With HISS, we obtain for a onefold-coordinated O dangling bond (one Si neighbour) near the interface of SiO2 on Si(001), model 2 (3.8 Å into a-SiO2 from interface 2 (EF = E_VBM of Si, μ set by H2 molecules)) (remark: one site in one model; not checked against measurements) an E^f (q = 0), H-passivated site as reference of 3.20 eV.
Calculations on a Cl atom (bonded to Mo) of intact adsorbed MoO2Cl2 on hydroxylated m-ZrO2(-111) at a bridging OH coverage of 4.5 nm⁻² (0.75 nm⁻² coverage) with r2SCAN+rVV10 (remark: a bond of the surface opens) yield a d_Cl-Mo of 2.29 Å and a perpendicular height above the outermost heavy atom of the adsorbate-free substrate of 3.3 Å.
Calculations on a Ga atom (neighbours O at 1.80, 1.83, 1.86 and 1.89 Å; nearest metal Ga at 3.13 Å; 2.51 Å from the defect) at interstitial H (charge +1; as a hydroxyl; nearest metals Ga at 2.5 Å, In at 2.7 Å, In at 3.0 Å, In at 3.3 Å and Zn at 3.5 Å) in amorphous 2:1:1 indium-gallium-zinc oxide with LAK ΔSCF on r2SCAN geometries (remark: not checked against measurements; a learned potential made the glass; without the cell's charged background, about 0.2 eV higher per unit of positive charge) yield a ΔBE(Ga 2p) relative to the Ga mean in the defect-free film of 0.50 eV.
With ωB97M-V/SMD//B3LYP-D4, we obtain for the third transition state in the aqueous cleavage of the Si-Ge bond of Si(GeH3)(OH)2-GeH3 (a cluster model of SiGe) by OH⁻ (3 further explicit waters, etchant at 1 mol/L, associative path; at this point: H transfer) an intrinsic atomic orbital partial charge on the central silicon atom of 1.58 e and an IAO partial charge of the leaving germanium atom of -0.11 e.